Computed values

porous organosilicate glass (SiCOH) with a CH3:Si ratio of 2:3 (Si₂₇C₁₈O₄₅H₅₄ model), one NH3 molecule, deepest energy well in a single cell, centered 2.67 Å from the closest atom of the undisturbed matrix, with a closest H–H contact of 2.64 Å by r2SCAN on r2SCAN+rVV10 geometries (remark: not checked against measurements; the glass is a bond-switching model) → solution energy (from the free gas, negative if bound) -0.21 eV
tetragonal P42/nmc Hf₀.₅Zr₀.₅O₂ with Lu substituting 18.8% of the cation sites and charge-compensating vacancies on 4.69% of the O sites, 0 GPa, Hf₁₃Zr₁₃Lu₆O₆₁ quasirandom supercell, single configuration by DFT (LDA) (remark: the same calculation in r2SCAN+rVV10 missed its lab check; the polar phase is strongly distorted; nearer to cubic than to tetragonal) → energy relative to the polar Pca21 phase -60.8 meV per formula unit
cubic columbium (space group Im3̄m, No. 229), N–vacancy complex, N coordinated by 6 Nb by DFT-r2SCAN (remark: not checked against measurements) → binding energy of interstitial N to the vacancy (positive if they attract, without zero-point energy) 0.29 eV, binding energy of interstitial N to the vacancy (positive if they attract, with zero-point energy) 0.29 eV
the aqueous conversion of [TiF2(OH)3(H2O)]⁻ (distorted octahedral, singlet) to [TiOF2(OH)]⁻ (tetrahedral, singlet), balanced by liquid water by ωB97M-V/SMD//B3LYP-D4 with no outer waters (remark: not checked against measurements) → standard Gibbs energy change at 25 °C -14.7 kJ/mol
180°-twisted PtS₂ bilayer with AbC AcB stacking, under -2% biaxial strain, stacking listed bottom to top, anions in uppercase by rev-vdW-DF2 (remark: not checked against measurements; sensitive to the choice of valence shells) → interlayer spacing between the facing atomic planes 2.858 Å
an extra K atom in amorphous TiSi2O6, Fermi level at mid-gap by PBEsol on r2SCAN geometries (remark: not checked against measurements; a learned potential made the glass) → most stable charge state 1 e
amorphous In-Ga oxide (In:Ga = 1:2), Ga atom (bonded to 5 O; 3.61 Å from the defect) at an O vacancy holding two H (charge 0; as two H on metals; the missing O was bonded to 1 In and 2 Ga; nearest metals Ga at 1.9 Å, In at 2.4 Å, In at 3.1 Å, Ga at 3.3 Å and Ga at 3.4 Å) by DFT-r2SCAN (remark: not checked against measurements; a learned potential made the glass; includes a lasting rearrangement of the glass; with the core hole its sign may differ) → initial-state Ga 1s binding-energy shift (relative to its element's mean in the defect-free film) -0.45 eV, initial-state Ga 1s binding-energy shift (relative to the same atom without the defect) -0.23 eV
wurtzite Zn0.67Mg0.33O with Sr on 8.33% of the cation sites, stress-free, one quasi-random Zn28Mg16Sr4O48 cell by DFT (LDA) (remark: not checked against measurements) → electromechanical coupling kt² 15.4 %